DFT results

nickel (Fm3̄m, cubic), F–vacancy complex, ferromagnetic phase exposed to F₂ at 1 bar, equilibrated vacancy population, in the absence of compound formation; RPBE (remark: not checked against measurements); base-10 logarithm of the solid solubility of fluorine at 100 °C in atoms per matrix atom: -10.7; base-10 logarithm of the solid solubility of fluorine at 400 °C in atoms per matrix atom: -7.0; base-10 logarithm of the solid solubility of fluorine at 800 °C in atoms per matrix atom: -5.2
scandium trialuminide (Pm3̄m, cubic), F at an interstitial site, P_F₂ = 1 bar, solid solution only, compounds not considered; PBEsol on rescaled r2SCAN geometries (remark: not checked against measurements; beyond the dilute limit, so only a formal value); base-10 logarithm of the solid solubility of fluorine at 100 °C in atoms per matrix atom: 21.6; base-10 logarithm of the solid solubility of fluorine at 400 °C in atoms per matrix atom: 10.3; base-10 logarithm of the solid solubility of fluorine at 800 °C in atoms per matrix atom: 5.3